DFT results

Calculations on hexagonal Eu2Pt7 (P6_3/mmc) with r²SCAN yield a magnetic moment per atom of 1.49 μB/atom.
With r²SCAN, we obtain for monoclinic FrKF4 (C2/c) a principal component of the electric field gradient at the francium site of -18.7 ×10²¹ V/m², a Fr quadrupolar asymmetry parameter ηQ of 0.56, a principal component of the electric field gradient at the potassium site of 2.03 ×10²¹ V/m², a K quadrupolar asymmetry parameter ηQ of 0.96, a modulus of the potassium nuclear quadrupole coupling e²Qq/h of 2.96 MHz and a highest nuclear quadrupole resonance frequency of potassium of 1.69 MHz.